## rhombohedral rubidium tantalate (RbTaO₃) in R3m, rhombohedral
DFT (r2SCAN) results
E_form: -2.8 eV/atom

## beta-MgPd₃ in Pm3̄m, cubic
DFT (r2SCAN) results
E_form: -0.5 eV/atom

## tetragonal Si₂CS₂ in I4̄m2, tetragonal
hybrid DFT (HSE06) results
E_form: -0.4 eV/atom

## monoclinic AlSiS₃ in C2/m, monoclinic
r2SCAN+rVV10 results
E_form: -0.9 eV/atom

## cubic AgWO₃ in Pm3̄m, cubic
DFT (r2SCAN) results
E_form: -1.6 eV/atom

## Sc5N4F in I4/m
DFT (r2SCAN) results
E_form: -2.3 eV/atom

## rhombohedral Cs₄BeSb₂ in R3̄m, rhombohedral
r2SCAN+rVV10 results
E_form: -0.5 eV/atom

## tetragonal Dy₂LuPbB in P4/mmm, tetragonal
DFT (r2SCAN) results
E_form: -0.5 eV/atom

## orthorhombic lithium cyanamide (Li₂CN₂) in Pnnm, orthorhombic
r2SCAN+rVV10 results
E_form: -0.7 eV/atom

## monoclinic Ti₂Ta₈O in C2/m, monoclinic
DFT (r2SCAN) results
E_form: -0.5 eV/atom

## monoclinic lead metatantalate (PbTa₂O₆) in C2/c, monoclinic
DFT (r2SCAN) results
E_form: -2.8 eV/atom

## monoclinic Nb₃O₅F₄ in C2/m, monoclinic
r2SCAN+rVV10 results
E_form: -3.1 eV/atom

## tetragonal Sc₄Tc₂AlSi in P4/mmm, tetragonal
DFT (r2SCAN) results
E_form: -0.4 eV/atom

## monoclinic Hf₉Ti₂Sn₅O₃₂ in P2, monoclinic
DFT (r2SCAN) results
E_form: -3.1 eV/atom

## monoclinic BiMgVO₅ in P2₁/c, monoclinic
hybrid DFT (HSE06) results
E_form: -2.2 eV/atom

## tetragonal SrTe₃ in P4̄2₁m, tetragonal
r2SCAN+rVV10 results
E_form: -0.9 eV/atom